{"formula": "TaMo7N8", "sg": "P3m1", "xc": "DFT-PBE", "volume per atom [Å³/atom]": 10.2}
{"formula": "rhombohedral Mg2TiSiO6", "sg": "R3", "case": "+2% uniaxial strain along [0001]", "xc": "rigid-ion Morse (force field)", "volume per atom [Å³/atom]": 10.0}
{"formula": "TiSi5N8", "sg": "I-4", "xc": "PET-MAD-S 1.6 (machine-learned potential)", "remark": "without LO-TO splitting", "maximum zone-center phonon frequency (no LO-TO splitting) [1/cm]": 935}
{"formula": "tetragonal Mg3ZnS2Se2", "sg": "I4/mmm", "xc": "DFT-r2SCAN", "effective mass of electrons [m0]": 0.26}
{"formula": "tetragonal LaIrGe", "sg": "I4_1md", "xc": "revTPSS", "mean density of states in a window of roughly ±0.2 eV centred on EF [states/eV per atom]": 0.538}
{"formula": "Ga2SbB3N6", "sg": "P3m1", "xc": "PET-OMat-S (machine-learned potential)", "remark": "without LO-TO splitting", "maximum zone-center phonon frequency (no LO-TO splitting) [1/cm]": 1104}
{"formula": "WMo3Se8", "sg": "Pmm2", "case": "+1.5% uniaxial strain along [100]", "xc": "GFN1-xTB (tight binding)", "remark": "doubtful: it relaxed to a cell whose proportions differ from the given one's by over 8%", "total energy per atom referenced to zero strain [meV atom⁻¹]": 1.749, "uniaxial stress (tension positive) [GPa]": 1.890}
{"formula": "trigonal TiPt2Se6", "sg": "P-3m1", "xc": "GFN1-xTB (tight binding)", "lowest ω_opt(Γ) (< 0 if imaginary) [1/cm]": -54.53}